{"formula": "threefold-coordinated Si with two C and one O neighbours near the SiO₂/3C-SiC(001) interface", "case": "0.8 Å into the 3C-SiC from interface 1, total charge 0, reaction: Si• + H2 → Si-H + H", "xc": "r2SCAN", "remark": "one path at one site in one model; the reactants have a lower arrangement; the products have a lower arrangement; the same calculation in HSE06 missed its lab check", "reaction energy (negative = exothermic) [eV]": 0.67}
{"formula": "an O vacancy near the interface of GeO2 on Ge(001)", "case": "5.1 Å into the amorphous GeO2 from interface 2, total charge +1, reaction: among the atoms of Ge-H-Ge, a step that breaks Ge-H and forms O-H", "xc": "HSE06", "remark": "one path at one site in one model; not checked against measurements", "reaction energy (negative = exothermic) [eV]": 0.23}
{"formula": "near-interface Ga dangling bond with three N back-bonds at SiO₂ on both polar faces of GaN", "case": "0.7 Å into the GaN from interface 1, the Ga face, (0001), of GaN against SiO2, total charge 0, reaction: among the atoms of Ga-H + H′2, a step that breaks Ga-O, Ga-H and H-H and forms Ga-H and H-H", "xc": "HSE06", "remark": "one path at one site in one model; the products have a lower arrangement; not checked against measurements", "reaction energy (negative = exothermic) [eV]": 0.57}
{"formula": "a regular Ga-O bond near the interface of Al2O3 on GaN(0001)", "case": "0.1 Å into the amorphous Al2O3 from interface 1, the Ga face, (0001), of GaN against Al2O3, total charge 0, reaction: Ga-O + H2O → Ga-OH + H-O", "xc": "RPBE", "remark": "one path at one site in one model; an end point may not be fully relaxed; not checked against measurements", "reaction energy (negative = exothermic) [eV]": 0.21}
{"formula": "an O vacancy near the interface of orthorhombic HfO2(100) on amorphous SiO2", "case": "3.0 Å into the orthorhombic HfO2 from interface 1, total charge 0, reaction: among the atoms of the O vacancy + H2, a step that breaks Hf-H and forms Hf-H and Hf-H", "xc": "r2SCAN", "remark": "one path at one site in one model; the start was held apart, and is no minimum; not checked against measurements", "reaction energy (negative = exothermic) [eV]": -0.58}
{"formula": "a Si dangling bond (backed by two O and one Si) near the interface of SiO2 on Si0.75Ge0.25(110) strained to Si", "case": "1.4 Å into the amorphous SiO2 from interface 1, total charge 0, reaction: Si-H + NH3 → Si-NH2 + H2", "xc": "HISS", "remark": "one path at one site in one model; an end point may not be fully relaxed; the path dips below its start; not checked against measurements", "reaction energy (negative = exothermic) [eV]": -0.01}
{"formula": "O vacancy near the interface of HfO₂/SiO₂ on the Si(110) substrate", "case": "0.5 Å into the amorphous SiO2 from interface 1, the upper (110) face of Si against SiO2, total charge 0, reaction: Si-Si + H2O → Si-OH + H-Si", "xc": "HSE06", "remark": "one path at one site in one model; not checked against measurements", "reaction energy (negative = exothermic) [eV]": -0.63}
{"formula": "regular Si-N bond adjacent to the Si₃N₄/Si(001) interface", "case": "0.5 Å into the Si from interface 1, total charge 0, reaction: among the atoms of Si-N + HF, a step that breaks F-H and forms Si-F and N-H", "xc": "r2SCAN", "remark": "one path at one site in one model; not checked against measurements", "reaction energy (negative = exothermic) [eV]": -0.14}